- I4/mmm Sr3Ti2O7(001) on C2/c Ta2O5(110): r2SCAN+rVV10 work of separation (WoS) 1.54 J/m², shortest interatomic distance across the interface 1.94 Å, interface dipole -3.13 eV
- InAlAs2 (001)/V3Pt interface: r2SCAN with HSE06 band edges (remark: this method failed its lab check) barrier height Φ_Bn 0.71 eV, barrier height Φ_Bp 0.65 eV
- Hf3Ge2 on ZnTe(110): DFT (r2SCAN) interfacial energy γ 0.92 J/m²
- R-3m BaTiF6(10-10) on P63mc CdSe(11-20): r2SCAN+rVV10 work of separation (WoS) 0.31 J/m², shortest interatomic distance across the interface 2.43 Å, interface dipole -0.33 eV
- P42/mnm MgF2 (110)/Pnma YCuS2 (100) interface: r2SCAN+rVV10 work of separation (WoS) 1.15 J/m², shortest interatomic distance across the interface 2.32 Å, interface dipole -0.01 eV
- P-1 In4Sn3O12 (100)/R-3c CaCO3 (21-34) interface: r2SCAN+rVV10 work of separation (WoS) 1.35 J/m², shortest interatomic distance across the interface 2.21 Å, interface dipole 0.57 eV
- P213 RuGe (110)/Aea2 Si2CN4 (100) interface: r2SCAN+rVV10 with HSE06 band edges valence band offset of the film with respect to the substrate 2.23 eV, conduction band offset of the film with respect to the substrate -2.99 eV
- AuGa on ZnO(000-1): DFT (r2SCAN) interfacial energy γ 0.69 J/m²
- Si0.5Ge0.5/Si0.09375Ge0.90625 on Si0.90625Ge0.09375(001): HSE06 + spin-orbit coupling conduction band offset of the second layer with respect to the first layer 0.164 eV, valence band offset of the first layer with respect to the second layer -0.432 eV, calculated bandgap of the first layer 0.826 eV, calculated bandgap of the second layer 0.558 eV
- Pm-3m LaAlO3 (100)/Pnma Na2S5 (011) interface: r2SCAN+rVV10 with HSE06 band edges valence band offset of the film with respect to the substrate -0.21 eV, conduction band offset of the film with respect to the substrate 1.88 eV
- P21/m ZrS3 (001)/Ia-3 Ho2O3 (110) interface: r2SCAN+rVV10 work of separation (WoS) 0.51 J/m², shortest interatomic distance across the interface 2.98 Å, interface dipole 0.04 eV
- P4/nmm NdOCl (001)/P41212 TeO2 (100) interface: r2SCAN+rVV10 work of separation (WoS) 0.19 J/m², shortest interatomic distance across the interface 3.27 Å, interface dipole 0.15 eV